{"formula": "HfVO4", "sg": "I-4m2, tetragonal", "case": "ferromagnetic", "xc": "LAK", "remark": "doubtful: it includes the strain energy of another functional's geometry", "enthalpy of formation [eV/atom]": -3.24}
{"formula": "In2TeS", "sg": "R-3m, rhombohedral", "xc": "GGA-PBEsol", "enthalpy of formation [eV/atom]": -0.34}
{"formula": "Bi2Sb2SeTe5", "sg": "Cm, monoclinic", "xc": "revPBE+D3", "remark": "doubtful: it includes the strain energy of another functional's geometry", "enthalpy of formation [eV/atom]": -0.19}
{"formula": "Fe2CoNiB2", "sg": "Fmm2, orthorhombic", "xc": "revPBE", "remark": "doubtful: it includes the strain energy of another functional's geometry", "enthalpy of formation [eV/atom]": -0.24}
{"formula": "CaPbSe2", "sg": "P4/mmm", "xc": "PET-OMAD-S (machine-learned potential)", "enthalpy of formation [eV/atom]": -1.28}
{"formula": "Ta6AlSiC4", "sg": "P-6m2", "xc": "MACE-MPA-0 (machine-learned potential)", "enthalpy of formation [eV/atom]": -0.59}
{"formula": "Mn2SSe", "sg": "P3m1, trigonal", "xc": "GGA-PBEsol", "remark": "not the ground state; doubtful", "enthalpy of formation [eV/atom]": -0.26}
{"formula": "CdZnTe2", "sg": "P3m1, trigonal", "xc": "GGA-PBE", "enthalpy of formation [eV/atom]": -0.44}